An O atom (bonded to 1 In, 1 Ga and 1 Zn; 2.87 Å from the defect) at interstitial H (charge -1; as a hydroxyl; nearest metals Ga at 2.4 Å, In at 2.7 Å, Ga at 2.7 Å, In at 2.9 Å and Ga at 3.2 Å) in amorphous InGaZnO$_4$ generated with a cooling rate of 3 K/ps was studied in r2SCAN (remark: not checked against measurements; a learned potential made the glass; it may ionize in a larger cell; metals trap two of the electrons, and in HSE06 such forms are almost never as stable as charge +1; without the cell's charged background, about 0.2 eV higher per unit of positive charge; with the core hole its sign may differ), where its initial-state O 1s binding-energy shift (relative to its element's mean in the defect-free film) equals -0.22 eV and its initial-state O 1s binding-energy shift (relative to the same atom without the defect) equals 0.11 eV.